Simulation summary

Calculations on an Hf atom occupying an W site in amorphous Ni55W45 (averaged over sites) with RPBE on r2SCAN geometries (remark: the same calculation in r2SCAN missed its lab check; a learned potential made the glass; only 1 site gave a value; sites were chosen for an easy hop of the host's atom) yield an activation energy of the vacancy hop relative to W's own (barrier difference less binding) of -0.86 eV.
Calculations on an Sb atom occupying an W site in amorphous W64B20N16 (averaged over sites) with PBEsol on r2SCAN geometries (remark: not checked against measurements; a learned potential made the glass; other atoms move most in some hops; some hops don't start from their lowest state; some hops differ from the host atom's; only 2 sites gave a value; sites were chosen for an easy hop of the host's atom) yield an activation energy of the vacancy hop relative to W's own (barrier difference less binding) of -1.60 eV.